{"formula": "Li2Ba2ThS5", "sg": "C2/m", "xc": "HSE06", "theoretical energy band gap [eV]": 2.8}
{"formula": "KNaO4Zn3", "sg": "#8", "xc": "LDA", "theoretical largest gap near EF [eV]": 1.144, "theoretical highest occupied to lowest unoccupied eigenvalue gap [eV]": 1.144}
{"formula": "S3SnSr2", "sg": "#15", "xc": "PBEsol", "photon energy at which the absorption coefficient reaches 10 μm⁻¹ [eV]": 2.133, "optical reflectivity at a wavelength of 589 nm [%]": 34.27, "589 nm refractive index": 3.778, "extinction coefficient k at 589 nm": 0.401, "193 nm refractive index": 1.682, "extinction coefficient k at 193 nm": 1.575}
{"formula": "BeS2Zn", "sg": "#31", "xc": "WC", "remark": "doubtful: it includes the strain energy of another functional's geometry", "formation energy per atom [eV/atom]": -1.0}
{"formula": "CNVZr", "sg": "#166", "xc": "LDA", "remark": "doubtful: it includes the strain energy of another functional's geometry", "formation energy per atom [eV/atom]": -1.2}
{"formula": "Hf4Ta4Te3Se", "sg": "I4mm", "xc": "r2SCAN+D3(BJ)", "formation energy per atom [eV/atom]": -0.6}
{"formula": "IrPTe", "sg": "Pbca", "case": "(001) surface, 12.2 Å film", "xc": "r²SCAN", "EA [eV]": 4.3}
{"formula": "L12 TaRh3", "sg": "Pm-3m", "case": "Pb substituting for Ta, 1 in 8", "xc": "r2SCAN+rVV10", "DOS within ~0.4 eV of EF [states/eV per atom]": 0.597}
{"formula": "Ag2Mg4PdSn", "sg": "#12", "xc": "PBEsol", "DOS within ~0.4 eV of EF [states/eV per atom]": 0.294}
{"formula": "AlNiSc", "sg": "#189", "xc": "MACE-MPA-0 (machine-learned potential)", "elastic stiffness coefficient c44 [GPa]": 74.62, "isotropic Poisson ratio (VRH)": 0.333, "longitudinal sound velocity vl (polycrystalline) [km/s]": 5.764, "polycrystalline shear wave velocity [km/s]": 2.885, "θD from elastic constants [K]": 382.1}
{"formula": "CuFe3Pt4", "sg": "#123", "xc": "r²SCAN", "DOS within ~0.4 eV of EF [states/eV per atom]": 0.582, "spin polarization near EF [%]": -44.63, "maximum local spin moment [Bohr magnetons]": 3.213}
{"formula": "(001)-oriented Ca2F8Rh surface", "sg": "#12", "case": "12.7-Å-thick slab", "xc": "HSE06", "remark": "doubtful: two programs disagree under PBEsol", "magnetic moment [Bohr magnetons per atom]": 0.1}